Task: estimate the r²SCAN+rVV10 result for Na2Se2Zr (P-3m1, trigonal).
Answer: modulus of rigidity (G) 14 GPa and Young's modulus 37 GPa

Task: estimate the r2SCAN meta-GGA result for Ti4CuO2 (P63/mmc).
Answer: modulus of rigidity (G) 63 GPa and Young's modulus 170 GPa

Task: estimate the r2SCAN meta-GGA result for S6Sc3Y (Ia-3, cubic).
Answer: modulus of rigidity (G) 32 GPa and Young's modulus 84 GPa

Task: estimate the r²SCAN+rVV10 result for K2CuAlP2 (P-4m2).
Answer: modulus of rigidity (G) 24 GPa and Young's modulus 60 GPa